Computed values

Crystal & Space group & System & Method & Remark & Result \\
\hline
rhombohedral LaAgAl$_4$Ge$_2$ & No. 166 & (10$\bar{1}$0) facet, slab thickness = 4.9 Å & HISS & doubtful: it includes the strain energy of another functional's geometry & surface energy 1.16 J m-2 \\
tetragonal MgHf$_{12}$In$_3$ & No. 123 & Zr$_{Hf}$ (site 4 of 5), Zr doping level: 8.33% & GGA-PBEsol & - & DOS near E$_F$ (about ±0.4 eV) 0.834 states/eV per atom \\